| Compound | Space group | System | Method | Remark | Result |
|---|---|---|---|---|---|
| hydrogen at an interstitial site near the junction of orthorhombic-phase HfO2(100) and amorphous SiO2 | - | 3.5 Å into orthorhombic HfO2 from interface 1, bonded to 1 O in charge state +1 and to 3 Hf in charge state -1 | HSE | one site in one model; a metastable level; the H stays a proton, with its electrons on the stack's own atoms; this method missed its lab check; includes rebonding | vertical 0 → +1 transition level above the valence band maximum of orthorhombic HfO2 3.66 eV; Franck-Condon relaxation energy in charge state +1 after the vertical transition from 0 1.83 eV; 1D configuration coordinate offset ΔQ, charge states +1/0 4.8 amu^½ Å |
| aqueous [MoO3(HPO4)]²⁻ | - | tetrahedral, singlet, ligand bound by 1 phosphoryl O, protonated at phosphoryl O; ligand, in any protonation state: phosphate | B3LYP-D4/C-PCM with 12 explicit outer waters | - | mean Mo–O_phosphoryl distance 1.899 angstrom; average molybdenum–oxo bond length 1.737 angstrom; hydrogen-bond number NHB (donor: solute, acceptor: outer waters) 1; no. of H-bonds accepted from outer H₂O 10 |
| hexagonal 4H-SiC(11-20), initially bare, with Br adsorbed at 3.7 per nm² | - | reaction HBr(g) → Br(surface) + 1/2 H2(g), 1.07 nm² slab cell | r2SCAN+rVV10 | this method missed its lab check on metals | integral reaction energy at this coverage, averaged from zero coverage -1.48 eV |
| Ni3Al (trinickel aluminide) | Pm-3m, No. 221 | interstitial I atom (I(i)), most stable configuration, I chemical potential from HI (reactant) and H2 (product) | r2SCAN+rVV10 on rescaled r2SCAN geometries | not checked against measurements; run without spin, though r2SCAN would give the crystal moments; the lowest interstitial has a host atom off its site, which may take a high barrier to reach; in the undisturbed crystal it would dissolve less, bind to vacancies much more strongly and perhaps move faster; the small cell strains the interstitial, raising its energy | E_sol (no ZPE) 6.42 eV; ZPE-corrected solution energy (ZPE from r2SCAN) 6.45 eV |
| amorphous indium-gallium oxide (1:1 In:Ga) | - | O atom (bonded to 2 In and 1 Ga; 2.59 Å from the defect) at an O vacancy holding one H (charge -1; as H on metal; the missing O was bonded to 2 In and 1 Ga; nearest metals Ga at 1.5 Å, In at 1.8 Å, In at 2.3 Å, Ga at 3.0 Å and Ga at 3.3 Å) | LAK on r2SCAN geometries | such values missed their lab check; a learned potential made the glass; it may ionize in a larger cell; metals trap two of the electrons, and in HSE06 such forms are almost never as stable as charge +1 | ¹⁷O quadrupole coupling C_Q (eQV_zz/h) 5.27 MHz |
| theta-aluminium oxide | - | Hf–Si complex (HfAl–SiAl), charge -1, spin 1/2, on the Al site with 4 O at a mean 1.77 Å and the Al site with 6 O at a mean 1.93 Å, about Cs symmetry, nucleus: Si with 4 O at 1.68 to 2.11 Å, part of the defect, 2.63 Å from the atom with the most spin | PBEsol on HSE06 geometries | - | spin density integrated over the atom's Voronoi cell 0.018 electrons |
| clean Y2O3(111) (bixbyite, space group Ia-3) | - | surface O atom (bonded to H and 3 Y; 0.2 Å above the adsorbate-free surface's top heavy atom) beside reacted EtSH (split into C2H5S (on Y) and H (on O)), adsorption density 0.52 nm⁻² | HSE06 ΔSCF on r2SCAN+rVV10 geometries | its lab check passed, but had no case like this; other products may be lower | O 1s binding energy (referenced to the vacuum level of the adsorbate-free surface, calibrated to one measured line) 536.39 eV; binding energy offset of the oxygen 1s photoemission peak from the substrate's own peak 2.64 eV |
| α-quartz SiO2(0001) with 9.7 geminal silanols per nm², after adding 2.8 HF per nm² | - | one impact of a neutral 25 eV Ar atom, incident along the normal, on a line that passes 1.49 Å from H 2.4 Å above the top and 1.65 Å from O 1.6 Å above the top, slab at 0 K, depths below the host's highest atom, negative above it | r2SCAN molecular dynamics | one trajectory, not a mean | distance from the projectile to the nearest atom at 38.4 fs 1.71 angstrom; distance from the projectile to the nearest atom at 39.9 fs 1.72 angstrom; distance from the projectile to the nearest atom at 81.2 fs 2.30 angstrom; distance from the projectile to the nearest atom at 158.7 fs 2.66 angstrom; distance from the projectile to the nearest atom at 250.9 fs 2.83 angstrom; distance from the projectile to the nearest atom at 304.8 fs 3.48 angstrom |